DFT results

a monoclinic Hf2CuGe(010) slab (P2_1/m, no. 11) (5.6 Å slab) was studied in MACE-MPA-0 (machine-learned potential), where its surface energy equals 1.74 J/m^2. Within r2SCAN meta-GGA, a tetragonal Sc2FeAl4Ge2(101) slab (I4/mmm, no. 139) (7.8 Å slab) is found to have a surface energy of 1.61 J/m^2. Within PET-OMat-S (machine-learned potential), a tetragonal Rh4Pt(101) slab (I4/m, no. 87) (9.7 Å slab) is found to have a surface energy of 2.28 J/m^2. Within AM05, a monoclinic Pd4CuSn(010) slab (C2/m, no. 12) (12.9 Å slab) (remark: doubtful: it includes the strain energy of another functional's geometry) is found to have a surface energy of 1.70 J/m^2. The (100) surface of Pd2CuAl (I4/mmm) (8.0 Å film) was studied in HSE06 hybrid DFT (remark: doubtful: it includes the strain energy of another functional's geometry), where its surface energy equals 1.59 J/m^2. Within r2SCAN meta-GGA, a matlockite-type yttrium oxide chloride(100) slab (7.7 Å slab) is found to have a surface energy of 0.80 J/m^2. The (110) surface of WRu2Zn (P4/mmm) (6.5 Å film) was studied in optB88-vdW (remark: doubtful: it includes the strain energy of another functional's geometry), where its surface energy equals 2.45 J/m^2. Within SevenNet-0 (machine-learned potential), the (11-20) surface of CaYS2 (P63/mmc) (3.9 Å film) is found to have a surface energy of 0.64 J/m^2. Within SevenNet-0 (machine-learned potential), a monoclinic ScCr2Te4(001) slab (C2/m, no. 12) (18.4 Å slab) is found to have a surface energy of 0.62 J/m^2. The (111) surface of Cs2MnBr6 (Fm-3m) (12.2 Å film) was studied in HSE06 hybrid DFT, where its surface energy equals 0.06 J/m^2. The (001) surface of Rh3In (Pmmn) (9.5 Å film) was studied in r2SCAN meta-GGA, where its surface energy equals 1.70 J/m^2. a hexagonal MoPt5(10-10) slab (P-62m, no. 189) (8.3 Å slab) was studied in DFT (PBEsol), where its surface energy equals 2.31 J/m^2. a trigonal Fe3Co4Ge2(0001) slab (P-3m1, no. 164) (7.4 Å slab) was studied in r2SCAN meta-GGA, where its surface energy equals 2.37 J/m^2. Within r²SCAN+SOC, the (010) surface of WSi2C3 (Imm2) (4.8 Å film) (remark: doubtful: it includes the strain energy of another functional's geometry) is found to have a surface energy of 1.57 J/m^2. a monoclinic Fe2Pt2PdNi(010) slab (Cm, no. 8) (5.7 Å slab) was studied in r2SCAN meta-GGA, where its surface energy equals 2.15 J/m^2. Within DFT (PBEsol), an ilmenite-type zinc metagermanate(10-11) slab (R-3, no. 148) (8.2 Å slab) is found to have a surface energy of 1.43 J/m^2. an orthorhombic TiGe(001) slab (Cmcm, no. 63) (5.5 Å slab) was studied in r2SCAN meta-GGA, where its surface energy equals 1.52 J/m^2. The (100) surface of MgCd4S5 (I-4m2) (4.1 Å film) was studied in mBEEF (remark: doubtful: it includes the strain energy of another functional's geometry), where its surface energy equals 0.36 J/m^2. an orthorhombic SrMg2O3(010) slab (Immm, no. 71) (8.3 Å slab) was studied in rigid-ion Morse (force field), where its surface energy equals 0.92 J/m^2. Within DFT (PBEsol), the (100) surface of Ba2TiSe4 (I4/mmm) (9.8 Å film) is found to have a surface energy of 0.41 J/m^2. Within vdW-DF2, an orthorhombic W4Mo4Cr(110) slab (Fmmm, no. 69) (8.0 Å slab) (remark: doubtful: it includes the strain energy of another functional's geometry) is found to have a surface energy of 2.71 J/m^2. Within HSE06 hybrid DFT, a tetragonal HfCo4As2(100) slab (P4_2/mnm, no. 136) (10.4 Å slab) (remark: doubtful: it includes the strain energy of another functional's geometry) is found to have a surface energy of 1.33 J/m^2. Within r²SCAN+SOC, a rhombohedral Sc4RhPd2Ga(10-10) slab (R-3m, no. 166) (4.0 Å slab) (remark: doubtful: it includes the strain energy of another functional's geometry) is found to have a surface energy of 1.52 J/m^2. The (100) surface of Ag8Sn3 (C2/m) (9.1 Å film) was studied in DFT (PBEsol), where its surface energy equals 0.93 J/m^2. The (110) surface of VIrCoAl (F-43m) (8.3 Å film) was studied in SevenNet-0 (machine-learned potential), where its surface energy equals 1.80 J/m^2. a monoclinic La2ScInO6(010) slab (P2_1/c, no. 14) (11.3 Å slab) was studied in r²SCAN+D3(BJ)-ATM, where its surface energy equals 1.42 J/m^2. The (010) surface of LiAuP2 (C2/m) (14.5 Å film) was studied in r2SCAN meta-GGA, where its surface energy equals 0.84 J/m^2. a tetragonal Sc4Ga2O(100) slab (I4/mmm, no. 139) (8.4 Å slab) was studied in DFT (PBEsol), where its surface energy equals 1.44 J/m^2. Within PET-OMat-S (machine-learned potential), a tetragonal TaWSi4(110) slab (P4/mmm, no. 123) (6.8 Å slab) is found to have a surface energy of 2.04 J/m^2. a tetragonal Ti5CN4(110) slab (I4/mmm, no. 139) (8.4 Å slab) was studied in DFT (PBEsol), where its surface energy equals 1.57 J/m^2. a trigonal SnHgS2(11-20) slab (P-3m1, no. 164) (5.4 Å slab) was studied in DFT (PBEsol), where its surface energy equals 0.46 J/m^2. The (100) surface of Sc2Cu2Zn (P4/mbm) (3.5 Å film) was studied in DFT (PBEsol), where its surface energy equals 1.54 J/m^2.